Computed values

| Crystal | Symmetry | Case | Theory | Remark | Result | experimental value |
|---|---|---|---|---|---|---|
| Ta2BC | Cmcm | (111) surface | r²SCAN | - | surface energy 2.27 J/m2 | - |
| Ba3Mo2O9 | R-3c | - | G₀W₀@r2SCAN | - | theoretical excess of the least direct gap over the band gap by G0W0, before the exciton 0.04 eV | - |
| Ir2Hf | I41/amd, No. 141 | - | r2SCAN+rVV10 | - | plasma frequency along a 5.54 eV; plasma frequency along b 5.54 eV; plasma frequency along c 2.85 eV; highest plasma frequency of any direction 5.54 eV | - |
| Zn2CdS3 | Cc, No. 9 | - | r²SCAN | - | lattice thermal conductivity along a at 300 K by the Boltzmann equation in r2SCAN 11.09 W/(m K); lattice thermal conductivity along b at 300 K by the Boltzmann equation in r2SCAN 9.83 W/(m K); lattice thermal conductivity along c at 300 K by the Boltzmann equation in r2SCAN 10.74 W/(m K); free path beyond which half of the heat is carried at 300 K by the Boltzmann equation in r2SCAN 228.4 nm; mean lattice thermal conductivity with one isotope of each element at 300 K by the Boltzmann equation in r2SCAN 10.85 W/(m K); share of the heat-carrying phonons' scattering that is by four-phonon collisions at 300 K by the Boltzmann equation in r2SCAN 17.4 % | - |
| Cr2P3O11 | C2/c, No. 15 | - | r2SCAN+U | - | theoretical band gap 0.08 eV | - |
| SnPd2Ba | Pmmn, No. 59 | (001) slab | r²SCAN | - | work function 1.84 eV | - |
| PdLi | P-6m2, No. 187 | (10-11) slab | PET-MAD, on structures that it relaxed and DFT didn't | on the Li side of (10−11), next to Pd | energy of H2's fragments side by side by a learned potential, which relaxed the structures -1.68 eV | - |
| GaAlAsP | R3m | - | AMSET without the carriers' screening of phonons (r2SCAN's bands fitted to HSE06's, with spin-orbit coupling) | - | share of polar phonons in the pure crystal's scattering of holes at 600 K 88 %; ratio of the best axis's peak power factor with holes at 600 K by AMSET to the worst axis's at that doping 1.2; peak power factor with holes at 600 K by AMSET along the best axis 32.1 μW/(cm K²); conductivity with 10¹⁹ holes per cm³ at 600 K by AMSET 68 S/cm; mobility with 10¹⁹ holes per cm³ at 600 K by AMSET 43 cm²/(V s) | - |
| Al6Ba2O11 | Pnnm, No. 58 | - | PBE0 | - | formation energy -3.19 eV/atom | - |
| Cd2MgTe3 | Cc, No. 9 | - | r²SCAN | - | formation energy -0.73 eV/atom | - |
| Sb3TeSe3 | I-43m, No. 217 | (110) slab | r2SCAN+rVV10 | - | surface energy 0.20 J/m2 | - |
| Ta2Ba2O7 | Cmcm, No. 63 | - | the Bethe-Salpeter equation (on r2SCAN's bands) | - | binding energy of the lowest singlet exciton by the Bethe-Salpeter equation 0.462 eV; height of the lowest singlet exciton above the lowest triplet 27.6 meV; best-polarised oscillator strength of the first bright exciton 2.1 per nm³; total oscillator strength of the first bright exciton 0.69 per nm³; separation of the lowest singlet from the first that isn't dark 231 meV; height of the first bright exciton above the lowest singlet 394 meV | - |
| ZrCaTeO6 | P312, No. 149 | - | DD-RSH-CAM with spin-orbit coupling | - | theoretical excess of the least direct gap over the band gap by DD-RSH-CAM 0.18 eV | - |
| SnNa4Se4 | P-421c, No. 114 | - | r2SCAN+rVV10 | - | density 3.68 g/cm³; energy above competing phases -32 meV/atom; cohesive energy 3.17 eV/atom | SnNa4Se4 (tetragonal): density = 3.61 g/cm³ (single crystal, calculated from X-ray cell) |
| magnesium tetraphosphide (MgP4) | P21/c, No. 14 | - | PBEsol, with HSE06's band energies | - | ambipolar mobility 143 cm²/(V s) | - |
| magnesium germanium phosphide (MgGeP2) | I-42d, No. 122 | - | AMSET without the carriers' screening of phonons (r2SCAN's bands fitted to HSE06's, with spin-orbit coupling) | - | share of polar phonons in the pure crystal's scattering of holes at 300 K 92 %; ratio of the best axis's peak power factor with holes at 300 K by AMSET to the worst axis's at that doping 1.2; peak power factor with holes at 300 K by AMSET along the best axis 11.0 μW/(cm K²); conductivity with 10¹⁹ holes per cm³ at 300 K by AMSET 138 S/cm; mobility with 10¹⁹ holes per cm³ at 300 K by AMSET 86 cm²/(V s) | - |